With r²SCAN, we obtain for a Si dangling bond (backed by three N) with added Br near the interface of SiO2 on Si3N4 (2.0 Å into the amorphous Si3N4 from interface 1) (remark: one site in one model; the site was built around H, so may be tight; a lower structure may be missing; not checked against measurements) a passivation energy with respect to molecular Br2 for EF at midgap of amorphous Si3N4 (exothermic < 0) of -2.62 eV and an energy change on passivation from HBr, evolving 1/2 H2, with the Fermi level at midgap of amorphous Si3N4 (exothermic < 0) of -2.08 eV.